First-principles data

HfY5N6 (C2/m)
functional: PBEsol
bulk modulus: 188 GPa

Al2AuPtCa(100) surface (P4/nmm), 8.6 Å thick layer
functional: HISS+SOC
computed band gap: 0.00 eV

NiPdLaGe2(100) surface (P4/nmm), 6.3 Å thick layer
functional: SevenNet-l3i5 (machine-learned potential)
surface energy: 0.94 J/m²

BiIn2Ti5(100) surface (I4/mmm), 10.4 Å thick layer
functional: r2SCAN+rVV10
surface energy: 1.59 J/m²

YGa2Sb (P4/mmm)
functional: r2SCAN
density of states within about 0.4 eV of the Fermi level: 0.340 states/eV per atom

Pb3CdZr5 (P63/mcm), neutral point defect Cd_Pb, 36-site supercell, all Δμ = 0 relative to the elemental phases
functional: r2SCAN
defect formation energy: 0.98 eV

AlCuZr(10-10) surface (P-62m), 11.3 Å thick layer
functional: PET-OMat-S (machine-learned potential)
surface energy: 1.87 J/m²

SnMg3STe3 (Cm)
functional: PET-MAD-S 1.6 (machine-learned potential)
shear modulus (Hill average): 23.54 GPa
Young's modulus (Hill average): 59.34 GPa
highest zone-centre vibration of the computed cell: 257.4 cm⁻¹
Poisson's ratio (Hill average): 0.260
longitudinal speed of sound in a polycrystal: 3.859 km/s
transverse speed of sound in a polycrystal: 2.197 km/s